First-principles data

Cr3SnN in P-4m2
functional: r2SCAN
shear modulus μ: 45 GPa
elastic modulus: 119 GPa

Rb2Nb5O8 in P4/mmm
functional: r2SCAN
shear modulus μ: 83 GPa
elastic modulus: 200 GPa

ScTi4N4 in C2/m
functional: r2SCAN
shear modulus μ: 146 GPa
elastic modulus: 360 GPa

Al2TeSe2 in I41md
functional: r2SCAN+rVV10
shear modulus μ: 20 GPa
elastic modulus: 49 GPa

Y2O(SeO3)2 in I4/m
functional: r2SCAN
shear modulus μ: 14 GPa
elastic modulus: 34 GPa

Cs2Ba3Mo3Re2O20 in Cc
functional: r2SCAN
shear modulus μ: 16 GPa
elastic modulus: 40 GPa

Sb3TeSe3 in I-43m
functional: r2SCAN+rVV10
shear modulus μ: 12 GPa
elastic modulus: 31 GPa

KNaMgSnSe4 in P-42c
functional: r2SCAN+rVV10
shear modulus μ: 15 GPa
elastic modulus: 39 GPa